Simulation summary

Task: estimate the vdW-DF3-opt2 result for TaRh (Pmma).
Answer: average DOS within approximately ±0.4 eV of the Fermi level 0.820 states/eV per atom

Task: estimate the PBEsol result for a neutral F vacancy in CaYSe2F (P4/nmm) (30-atom cell).
Answer: average DOS within approximately ±0.4 eV of the Fermi level 0.053 states/eV per atom

Q: What does HSE06 give for Nb incorporated on the Sc sublattice in ScRuNiZn (F-43m) (substitution level 1/8)?
A: The average DOS within approximately ±0.4 eV of the Fermi level is 0.374 states/eV per atom.

Q: What does PBEsol give for a neutral Ga antisite on the Ag site in AgZn₂GaO₄ (I-42m) (32-site supercell)?
A: The average DOS within approximately ±0.4 eV of the Fermi level is 0.060 states/eV per atom.

Task: estimate the PBEsol result for HfTi₂In (P4/mmm).
Answer: average DOS within approximately ±0.4 eV of the Fermi level 1.155 states/eV per atom

Task: estimate the PBEsol result for F substituting for P in MoP (P3m1) (1 in 18).
Answer: average DOS within approximately ±0.4 eV of the Fermi level 0.476 states/eV per atom

Task: estimate the TM result for La₆Rh₂CoAu (R3).
Answer: average DOS within approximately ±0.4 eV of the Fermi level 0.858 states/eV per atom

Task: estimate the PBEsol result for Sc on a lattice site in body-centered cubic tantalum (substitution level 1/32).
Answer: average DOS within approximately ±0.4 eV of the Fermi level 1.300 states/eV per atom

Q: What does TM give for Zr incorporated on the Nb sublattice in niobium monosulfide (NbS) (P-3m1) (substitution level 1/18)?
A: The average DOS within approximately ±0.4 eV of the Fermi level is 0.620 states/eV per atom.

Task: estimate the MS0 result for Rh₂Al₂Si (P-3m1).
Answer: average DOS within approximately ±0.4 eV of the Fermi level 0.385 states/eV per atom

Task: estimate the r²SCAN result for a neutral N vacancy defect (next to 6 Zr) in ordered Hf₀.₅Zr₁.₅N (P-3m1) (36-site supercell).
Answer: average DOS within approximately ±0.4 eV of the Fermi level 0.657 states/eV per atom

Q: What does HSE06 give for Sc₅CNCl₇ (Cm) (middle impurity pair)?
A: The average DOS within approximately ±0.4 eV of the Fermi level is 0.117 states/eV per atom.